Calculations on an O-vacancy–2H complex near the Al2O3/In0.5Ga0.5As(001) interface, In0.5Ga0.5As cation-terminated (In0.5Ga0.5As side, 0.1 Å from interface 1, i.e. the upper (001) face of In0.5Ga0.5As with cation termination meeting Al2O3) with r²SCAN (remark: one site in one model; this method missed its lab check) yield a O-H bond length (charge state +2) of 0.971 Å, a harmonic O-H stretch wavenumber (charge state +2) of 3622 cm-1, an anharmonic O-H stretch wavenumber (charge state +2) of 3417 cm-1, a harmonic O-D stretch wavenumber (charge state +2) of 2637 cm-1 and an anharmonic O-D stretch wavenumber (charge state +2) of 2528 cm-1.

With r2SCAN with a full core hole, we obtain for an O atom (neighbours Ga at 1.83 Å (which has 4 O), Ga at 1.86 Å (4 O), In at 2.15 Å (6 O)) in amorphous In-Ga oxide (In:Ga = 1:5) (defect-free, quenched sample 6, 1 eV broadening, energy scale calibrated to ZnO's measured peak) (remark: not checked against measurements; a learned potential made the glass) a peak cross-section of the O K-edge absorption (1st of 3 peaks) of 1.26 Mb, a peak cross-section of the O K-edge absorption (2nd of 3 peaks) of 0.84 Mb and a peak cross-section of the O K-edge absorption (3rd of 3 peaks) of 0.64 Mb.

With harmonic transition-state theory on r2SCAN+rVV10//rev-vdW-DF2, we obtain for the reaction Co(tmeda)Cl2* + Si* → Co(tmeda)Cl* + SiCl* on Si-terminated CoSi2(111) (tmeda: tetramethylethylenediamine) (remark: the same calculation in rev-vdW-DF2 missed its lab check on barriers; the barrier may be too low, as DFT didn't follow the whole path; a lower minimum lies just before the saddle) a log10 of the forward rate constant in s⁻¹ (200 °C, per site at unit coverages) of 5.9, a log10 of the forward rate constant in s⁻¹ (300 °C, per site at unit coverages) of 6.8 and a log10 of the forward rate constant in s⁻¹ (400 °C, per site at unit coverages) of 7.4.

With r2SCAN+rVV10, we obtain for the band of the C-C stretch of CH3 bonded to C (one mode per cell) at the reacting site after the step O-SiMe3* + ZnEt2 → O-ZnEt* + SiMe3Et (earlier: SiMe3(NMe2) binds at O-H and loses NMe2 as HNMe2) on OH-terminated α-cristobalite SiO2(101) with 4.9 single Si-OH groups per nm² (1.6 nm² supercell) (remark: not checked against measurements; the product may have lower forms) an infrared intensity (per cell, field normal to the surface) of 0.0 km/mol.

Calculations on a metal with a share of the trapped electrons at an O vacancy holding one H (charge -1; with two electrons trapped on metals) in amorphous InGaZnO_x (In/Ga/Zn molar ratio 2/1/3) with HSE06 on r2SCAN geometries (remark: such values missed their lab check; a learned potential made the glass; most sites may ionize in a larger cell; some sites aren't minima in HSE06; some sites include a lasting rearrangement of the glass; most sites are probably less stable than at charge +1) yield a size of the quadrupole coupling C_Q of ⁶⁷Zn (mean over 10 sites where that is Zn) of 22.7 MHz, a size of the quadrupole coupling C_Q of ⁶⁷Zn (lowest of 10 sites where that is Zn) of 13.2 MHz, a size of the quadrupole coupling C_Q of ⁶⁷Zn (highest of 10 sites where that is Zn) of 40.4 MHz and a scatter (1σ) of the size of the quadrupole coupling C_Q of ⁶⁷Zn (over 10 sites where that is Zn) of 8.6 MHz.

With one-shot HSE06 on r2SCAN+rVV10 orbitals and geometries, we obtain for a Pca2_1 Hf0.5Zr0.5O2 (100) slab in vacuum (6 cation layers) (P along c, Hf and Zr in alternate planes, 1×2 periodicity, bare slab, doping 1 Ca_Hf and 1 V_O per 51 Å², dopant sites in the first cation layer at the face with the lower vacuum level before doping) (remark: not checked against measurements) a solution energy (taking up rock-salt CaO and giving off monoclinic HfO2) of -0.162 eV per Ca.

Calculations on the reaction TiCpCl3(g) + 7/4 Si2H6(g) → TiSi2(s) + 3/2 SiCl2(g) + 5/2 C2H2(g) + 21/4 H2(g) with CCSD(T) with measured sublimation enthalpies and rev-vdW-DF2's formation energy of the solid yield a reaction enthalpy at 298 K of 6.57 eV.

Calculations on a gold interstitial defect in indium(III) phosphide (InP) (charge +1, defect conc. 1E20 cm-3, w/o free-carrier scattering) with PBEsol (partly with r2SCAN force constants) + T-matrix and Boltzmann transport (remark: the same calculation in r2SCAN missed its lab check on dopants that give free carriers; the defect's scattering is probably a little low; rough, as an atom is too loosely held to be harmonic) yield a lattice thermal conductivity at 300 K (free paths limited by boundaries to 20 nm) of 2.87 W/(m K), a lattice thermal conductivity at 300 K (free paths limited by boundaries to 100 nm) of 5.03 W/(m K) and a lattice thermal conductivity at 300 K (free paths limited by boundaries to 1000 nm) of 7.61 W/(m K).

With transition-state theory on r2SCAN+rVV10, we obtain for the reaction Se-Se + H2S → Se-SH + H-Se of one molecule with one Se-Se bond in GeSe2 glass (at a representative 2.35 Å bond whose attacked Se binds 1 Se and 1 Ge and whose leaving Se binds 1 Se and 1 Ge at 94° to the bond) (remark: not checked against measurements; a learned potential made the glass; the highest of 2 saddles; leaves out any barrier to the bond's final parting; a higher saddle may lie on the way; no tunnelling or back reaction) a log10 of the prefactor in s⁻¹ (including the zero-point term, 25 °C) of 13.5, a log10 of the rate constant in s⁻¹ (once the molecule is beside the bond, 400 °C) of 1.4, a log10 of the rate per bond in s⁻¹ (in equilibrium with the gas at 1 bar, 400 °C) of -3.4, a log10 of the prefactor in s⁻¹ (including the zero-point term, 400 °C) of 12.9, a log10 of the rate constant in s⁻¹ (once the molecule is beside the bond, 900 °C) of 6.2 and a log10 of the rate per bond in s⁻¹ (in equilibrium with the gas at 1 bar, 900 °C) of 0.7.

With r2SCAN on HSE06 geometries, we obtain for a defect pair of substitutional aluminum on the lanthanum site and substitutional yttrium on the lanthanum site in A-type lanthana (charge +1, spin 1/2, about C1 symmetry, nucleus: Al with 4 O at 1.80 to 1.81 Å, part of the defect, 3.58 Å from the atom with the most spin) (remark: a lower, rearranged state exists; the isotropic part lacks core polarization) an isotropic ²⁷Al hyperfine coupling a of -0.51 MHz and an axial ²⁷Al hyperfine coupling b (A∥ = a + 2b) of 0.37 MHz.

Calculations on interstitial C near the interface of nitrided SiO2 on 4H-SiC(11-20) (2.3 Å into the 4H-SiC from interface 2, bonded to 1 C + 1 N + 1 Si at charge +2, bonded to 4 Si at charge -1) with HSE06 (remark: one site in one model; one charge is only metastable; the defect moves or rebonds away from this site; its depth differs with its charge; this method missed its lab check; includes rebonding) yield a vertical level above valence band of 4H-SiC (charge +2 to +1) of 1.83 eV, a relaxation energy after the vertical transition (charge +2 to +1) of 2.07 eV and a mass-weighted displacement ΔQ between the charge states (+2/+1) of 17.9 amu^½ Å.

Calculations on substitutional titanium on the zirconium site in zirconium disilicide (ZrSi2) in Cmcm, orthorhombic with RPBE on r2SCAN geometries (remark: not checked against measurements) yield a solution energy (against bulk Ti and bulk Zr) of 0.55 eV.

Calculations on the ligand transfer F* + SiHCl(CH3)2 → H* + SiFCl(CH3)2, which hands H to a top Hf atom (originally bonded to 5 F and 3 O) on HfO2(-111) (monoclinic, fluorinated surface, 18.3 F/nm²) (surface unit cell of 1.31 nm²) with rev-vdW-DF2//r2SCAN+rVV10 (remark: not checked against measurements; the product has a lower form; the starting site has a lower form; the surface is metastable, as it has a lower form) yield a reaction energy (from the separated reactants to the separated products) of 0.78 eV and a desorption energy of the gaseous product of 0.41 eV.

With PBE0-D3(BJ)/SMD//B3LYP-D4, we obtain for the aqueous cleavage of the Si-O bond of SiF3-OAl(OH)3⁻ (a cluster model of a silicate of Al) by water (3 further explicit waters, in pure water, associative path) (remark: this method missed its lab check; the change with temperature is unreliable; the metal has fewer neighbors than in many solids, so may react far more easily than its film; the metal may hold too few waters; forms with a further bridge, which can be much lower, were left out) a log10 of the Eyring rate per bond in s⁻¹ (80 °C, in pure water) of 3.5 and a log10 of the Eyring rate per bond in s⁻¹ (160 °C, in pure water) of 3.3.

Calculations on the gas-phase abstraction reaction of O atoms with AlH(CH3)2 to give AlH(CH2)(CH3) and OH with transition-state theory with Eckart tunneling on r2SCAN-D4//ωB97X-D3(BJ) (remark: in ωB97M-V at 300 °C it's limited by collisions, so only an upper bound; overstated, as the saddle lies below the reactants; the pair may be trapped as a complex) yield a log10 of the rate constant in cm³ molecule⁻¹ s⁻¹ (100 °C, high-pressure limit) of -9.2, a log10 of the rate constant in cm³ molecule⁻¹ s⁻¹ (200 °C, high-pressure limit) of -9.2, a log10 of the rate constant in cm³ molecule⁻¹ s⁻¹ (300 °C, high-pressure limit) of -9.1 and a log10 of the rate constant in cm³ molecule⁻¹ s⁻¹ (400 °C, high-pressure limit) of -9.1.

Calculations on substitutional molybdenum on the aluminum site in alpha-aluminum oxide (net spin moment: 1 μB for charge -2, 0 μB for charge -3) with HSE06 yield a transition level above valence band (-2/-3) of 7.92 eV and a transition level below conduction band (-2/-3) of 0.19 eV.

With r2SCAN+rVV10, we obtain for the reaction In-O + HCl → In-Cl + H-O of one molecule with one In-O bond in InGaZnO4 glass (one selected 2.09 Å bond with a low TS and a low product, the attacked In bonded to 5 O, the leaving O bonded to 1 Zn and 2 In at 93° and 132° to the bond) (remark: this method missed its lab check on reaction energies; a learned potential made the glass; other bonds change too; the search is unsure in glasses with a metal; the molecule falls apart with no barrier; includes a lasting rearrangement of the glass) a free energy of reaction (each gas at 1 bar, 25 °C) of -0.01 eV, a free energy of reaction (each gas at 1 bar, 400 °C) of 0.59 eV and a free energy of reaction (each gas at 1 bar, 900 °C) of 1.36 eV.

With PBE0-D3(BJ)/SMD//B3LYP-D4, we obtain for the aqueous Si(OH)2F-OSi(OH)3 + HF reaction (Si–O cleavage, SiO2 cluster model) (associative attack at 1 molar etchant, with 4 more water molecules included explicitly) (remark: this method missed its lab check; the change with temperature is unreliable) a log10 of the Eyring rate per bond in s⁻¹ (80 °C, 1 mol/L of etchant) of 4.7.

With r2SCAN+rVV10, we obtain for a short-circuited capacitor of tetragonal P4mm PbTiO3 (001) between a SrO-terminated SrRuO3(001) bottom electrode and a SrO-terminated SrMoO3(001) top electrode (17 cation planes thick, ending in TiO2, cubic perovskite SrRuO3 and cubic perovskite SrMoO3 strained to fit the film, abrupt single-domain model, polarized away from the top interface, planes counted from the interface that the polarization points away from) (remark: not checked against measurements) an out-of-plane polar cation-anion offset in cation plane 1 of 0.29 Å, an out-of-plane polar cation-anion offset in cation plane 2 of 0.33 Å, an out-of-plane polar cation-anion offset in cation plane 3 of 0.26 Å, an out-of-plane polar cation-anion offset in cation plane 4 of 0.33 Å, an out-of-plane polar cation-anion offset in cation plane 5 of 0.26 Å and an out-of-plane polar cation-anion offset in cation plane 6 of 0.33 Å.

With r2SCAN+rVV10//rev-vdW-DF2, we obtain for Mo((CH3)3CN)2Cl2* → Mo(CH3C(CH2)(CH3)N)((CH3)3CN)Cl2* + H* over Mo(110) at 6.8 preadsorbed Cl per nm² (1.75 nm² surface supercell) (remark: the same calculation in rev-vdW-DF2 missed its lab check on clean surfaces' barriers) an energy of the transition state relative to the gas-phase reactant of -1.53 eV and an energy of the transition state less that on the clean surface, both relative to the gas of 3.86 eV.

With ωB97M-V//ωB97X-D3(BJ), we obtain for the gas-phase dissociative ionization e⁻ + NbCl4(OiPr) → NbCl4⁺ + OiPr + 2 e⁻ (remark: not checked against measurements) a thermochemical threshold energy at 0 K of 11.18 eV.

Calculations on the band of the symmetric Ru-C stretch of CH3 bonded to three Ru (one mode per cell) at the reacting site before the step Me* + H* → CH4 (earlier: CH4 dissociates at a bond to H) on bare Ru(0001) (1.0 nm² cell) with r2SCAN+rVV10 (remark: such values missed their lab check in r2SCAN+rVV10) yield a harmonic wavenumber of 385 cm-1 and a harmonic wavenumber with D in place of H of 365 cm-1.

With LAK with a full core hole on r2SCAN geometries, we obtain for an O atom (neighbours In at 2.14 Å (which has 5 O), In at 2.18 Å (6 O), In at 2.18 Å (6 O), In at 2.37 Å (6 O); 3.35 Å from the defect) at an O vacancy (charge +2; the missing O was bonded to 2 In and 1 Zn; nearest metals Zn at 2.1 Å, In at 2.5 Å, In at 2.5 Å, Zn at 2.6 Å and In at 3.4 Å) in amorphous In-Zn-O with In:Zn = 5:1 (broadened by 1 eV, energy scale aligned to the experimental peak of ZnO) (remark: not checked against measurements; a learned potential made the glass) a peak cross-section of the O K-edge absorption (1st of 3 peaks) of 0.96 Mb, a peak cross-section of the O K-edge absorption (2nd of 3 peaks) of 0.72 Mb and a peak cross-section of the O K-edge absorption (3rd of 3 peaks) of 0.35 Mb.

Calculations on PH3 on a clean Ge(111) slab with a (2×2) adatom–rest-atom structure (intact molecule, surface coverage 0.60 nm^-2) with HSE06-D3//r2SCAN+rVV10 (remark: the same calculation in r2SCAN+rVV10 missed its lab check) yield an adsorption energy (negative if bound) of -0.46 eV.